r2SCAN-D4/SMD//B3LYP-D4 predicts that the aqueous Si(SiH3)3–F + H2O reaction (Si–F cleavage, cluster model of Si following a halogen etch) (2 further explicit waters, in pure water, associative path) (remark: this method missed its lab check) has a free energy of the pre-reaction complex with respect to the isolated reactants at 25 °C of 21.2 kJ/mol, an activation free energy from the separated reactants to the first transition state (Si–O bond formation) at 25 °C of 66.8 kJ/mol, a free energy of intermediate 1 (adduct) at 25 °C with respect to the separated reactants of 61.2 kJ/mol, a second-intermediate free energy referenced to the free reactants (adduct, 25 °C) of 65.9 kJ/mol, a Gibbs energy ΔG at 25 °C of the third TS referenced to the separated reactants (Si–F bond rupture accompanied by 2 hydrogen transfers) of 66.9 kJ/mol and a Gibbs free energy of the product complex relative to the separated reactants at 25 °C of 22.2 kJ/mol.

r2SCAN-D4/SMD//B3LYP-D4 predicts that HF attack on a SiF3-NHBH2 cluster representing SiBN with Si–N bond rupture in aqueous medium (3 further explicit waters, etchant at 1 mol/L, associative path) (remark: this method missed its lab check) has a free energy of the pre-reaction complex with respect to the isolated reactants at 25 °C of 23.6 kJ/mol, a ΔG_TS1 vs. isolated reactants (Si–F bond making plus 2 H transfers, T = 25 °C) of 24.0 kJ/mol, a free energy of intermediate 1 (adduct) at 25 °C with respect to the separated reactants of -1.4 kJ/mol, a ΔG‡ of TS2 (2 H transfers) measured from the separated reactants at 25 °C of 35.3 kJ/mol, a second-intermediate free energy referenced to the free reactants (adduct, 25 °C) of 18.7 kJ/mol and a Gibbs free energy of the product complex relative to the separated reactants at 25 °C of -43.6 kJ/mol.

r2SCAN-D4/SMD//B3LYP-D4 predicts that the cleavage of the Hf–O bond by aqueous OH⁻ in the Hf(OH)F2-OHf(OH)3 cluster model of HfO2 (3 further explicit waters, etchant at 1 mol/L, hydrolysis) (remark: this method missed its lab check; includes the metal's uptake of water; the metal may hold too few waters; forms with a further bridge, which can be much lower, were left out) has a free energy of the pre-reaction complex with respect to the isolated reactants at 25 °C of -163.3 kJ/mol, an activation free energy ΔG‡ for breaking the Hf-O bond at 25 °C (referenced to infinitely separated reactants) of -103.4 kJ/mol and a Gibbs free energy of the product complex relative to the separated reactants at 25 °C of -117.8 kJ/mol.

r2SCAN-D4/SMD//B3LYP-D4 gives the aqueous cleavage of the Si-N bond of Si(NH2)2-NH in the ring Si(NH2)2NH(SiH2NH)3 (a cluster model of silicon nitride) by acid hydrolysis with H3O⁺ (3 further explicit waters, etchant at 1 mol/L, associative path) (remark: this method missed its lab check) a free energy of the pre-reaction complex with respect to the isolated reactants at 25 °C of -18.7 kJ/mol, an activation free energy from the separated reactants to the first transition state (Si–O bond formation) at 25 °C of 4.3 kJ/mol, a free energy of intermediate 1 (adduct) at 25 °C with respect to the separated reactants of -14.1 kJ/mol, a ΔG of TS2 vs. separated reactants (H transfer, 25 °C) of -18.0 kJ/mol, a second-intermediate free energy referenced to the free reactants (adduct, 25 °C) of -13.9 kJ/mol and a ΔG‡ of TS3 (step with 2 H transfers) with respect to the separated reactants at 25 °C of -2.1 kJ/mol.

r2SCAN-D4/SMD//B3LYP-D4 gives the cleavage of the Si–O bond by aqueous H2PO4⁻ in the Si(OSiH3)(OH)F-OSiH3 cluster model of SiO2 (3 further explicit waters, etchant at 1 mol/L, associative path) (remark: this method missed its lab check) a free energy of the pre-reaction complex with respect to the isolated reactants at 25 °C of -6.0 kJ/mol, an activation free energy from the separated reactants to the first transition state (Si–O bond formation) at 25 °C of 16.5 kJ/mol, a ΔG(INT) vs. separated reactants (adduct, 25 °C) of 9.9 kJ/mol, a ΔG‡ of the second TS (Si–O scission with H transfer, 25 °C) measured from the separated reactants of 29.7 kJ/mol and a Gibbs free energy of the product complex relative to the separated reactants at 25 °C of 11.0 kJ/mol.

LC-ωPBE-D3(BJ)/SMD//B3LYP-D4 predicts that the aqueous cleavage of the Si-Cl bond of Si(OSiH3)(OH)2-Cl (a cluster model of SiO2 with leftover Cl) by HF (3 further explicit waters, etchant at 1 mol/L, associative path) (remark: this method missed its lab check) has a free energy of the pre-reaction complex with respect to the isolated reactants at 25 °C of 17.4 kJ/mol.

r2SCAN-D4/SMD//B3LYP-D4 predicts that HCl attack on an InF2(H2O)-NHIn(OH)2(H2O) cluster representing InN with In–N bond rupture in aqueous medium (3 further explicit waters, etchant at 1 mol/L, its parts already together, a path on which the metal first binds the new group) (remark: this method missed its lab check; includes the metal's uptake of water; the metal may hold too few waters; forms with a further bridge, which can be much lower, were left out) has a free energy of the pre-reaction complex with respect to the isolated reactants at 25 °C of -103.7 kJ/mol, an activation free energy from the separated reactants to the first transition state (In–Cl bond formation) at 25 °C of -81.2 kJ/mol, a ΔG(INT) relative to isolated reactants (bond unbroken, new metal-bound group other than H₂O, T = 25 °C) of -127.5 kJ/mol, a ΔG‡ of the second TS (In–N scission with H transfer, 25 °C) measured from the separated reactants of -59.2 kJ/mol and a Gibbs free energy of the product complex relative to the separated reactants at 25 °C of -131.8 kJ/mol.

PBE0-D3(BJ)/SMD//B3LYP-D4 gives Si-Si cleavage by F⁻(aq) in SiGe modeled as the Si(OH)3-Si(SiH3)(GeH3)2 cluster (3 further explicit waters, etchant at 1 mol/L, associative path) (remark: this method missed its lab check) a free energy of the pre-reaction complex with respect to the isolated reactants at 25 °C of 10.0 kJ/mol, an activation free energy from the separated reactants to the first transition state (Si–F bond formation) at 25 °C of 44.0 kJ/mol, a free energy of intermediate 1 (adduct) at 25 °C with respect to the separated reactants of 28.9 kJ/mol, a Gibbs free energy of TS2 (Si–Si bond cleavage) relative to the separated reactants at 25 °C of 33.5 kJ/mol, a ΔG of the second intermediate vs. separated reactants (bond broken, new group bound to the center, 25 °C) of -8.1 kJ/mol and a Gibbs free energy change at 25 °C from the isolated reactants to the third transition state (transfer of hydrogen) of 9.0 kJ/mol.

ωB97M-V/SMD//B3LYP-D4 gives the cleavage of the Si–Si bond in the Si cluster model Si(SiH3)(OH)2-SiH3 by aqueous HF2⁻ (6 further explicit waters, etchant at 1 mol/L, associative path) (remark: this method missed its lab check) a free energy of the pre-reaction complex with respect to the isolated reactants at 25 °C of 17.2 kJ/mol, an activation free energy from the separated reactants to the first transition state (Si–F bond formation) at 25 °C of 45.5 kJ/mol, a free energy of intermediate 1 (adduct) at 25 °C with respect to the separated reactants of 35.4 kJ/mol, a Gibbs free energy of TS2 (Si–Si bond cleavage) relative to the separated reactants at 25 °C of 57.1 kJ/mol, a ΔG of the second intermediate vs. separated reactants (bond broken, new group bound to the center, 25 °C) of 38.8 kJ/mol and a Gibbs free energy change at 25 °C from the isolated reactants to the third transition state (transfer of hydrogen) of 40.9 kJ/mol.

r2SCAN-D4/SMD//B3LYP-D4 gives the aqueous oxidation of the Ga-As bond of Ga(OH)2(H2O)-AsH2 (a cluster model of GaAs) by Cl2 (3 further explicit waters, etchant at 1 mol/L, multistep oxidation) (remark: this method missed its lab check; includes the metal's uptake of water; the metal may hold too few waters) a free energy of the pre-reaction complex with respect to the isolated reactants at 25 °C of -6.8 kJ/mol, a Gibbs energy of the intermediate relative to the separated reactants (with the bond whole and no new group other than water on the metal after the oxidant has split, 25 °C) of -196.7 kJ/mol, a ΔG‡_TS2 vs. infinitely separated reactants, Ga-Cl formation with Ga-As scission, 25 °C of -186.3 kJ/mol and a Gibbs free energy of the product complex relative to the separated reactants at 25 °C of -288.3 kJ/mol.

ωB97M-V/C-PCM//B3LYP-D4 predicts that the aqueous cleavage of the Si-O bond of Si(OH)2-O in the ring Si(OH)2O(SiH2O)3 (a cluster model of SiO2) by two HF (3 further explicit waters, etchant at 1 mol/L, its parts already together, associative path) (remark: this method missed its lab check) has a free energy of the pre-reaction complex with respect to the isolated reactants at 25 °C of 36.3 kJ/mol, an activation free energy from the separated reactants to the first transition state (Si–F bond formation) at 25 °C of 60.4 kJ/mol, a free energy of intermediate 1 (adduct) at 25 °C with respect to the separated reactants of 57.7 kJ/mol, a second-intermediate free energy referenced to the free reactants (adduct, 25 °C) of 22.6 kJ/mol, a Gibbs energy ΔG at 25 °C of the third TS referenced to the separated reactants (Si–O bond rupture accompanied by 4 hydrogen transfers) of 63.4 kJ/mol and a Gibbs free energy of the product complex relative to the separated reactants at 25 °C of 12.1 kJ/mol.

LC-ωPBE-D3(BJ)/SMD//B3LYP-D4 predicts that the aqueous oxidation of the Ge-Si bond of Ge(OH)3-SiH3 (a cluster model of SiGe) by H2O2 with HCl (3 further explicit waters, etchant at 1 mol/L, its parts already together, multistep oxidation) (remark: this method missed its lab check) has a free energy of the pre-reaction complex with respect to the isolated reactants at 25 °C of 11.0 kJ/mol, a Gibbs energy of the first intermediate relative to the separated reactants (with the bond broken and nothing in its place, 25 °C) of 1.9 kJ/mol, a relative Gibbs energy of TS2 at 25 °C (forming Si–O bond, 2 H transfers, separated reactants = 0) of 35.4 kJ/mol, a second-intermediate free energy ΔG measured from the separate reactants at 25 °C (bond ruptured, nothing bound in its place) of 18.9 kJ/mol, a G(Int3) − G(separated reactants), bond broken, nothing in its place, 25 °C of -2.6 kJ/mol and a Gibbs energy of the fourth transition state relative to the separated reactants (Ge-O forms, O-O breaks and 2 H transfers, 25 °C) of 87.8 kJ/mol.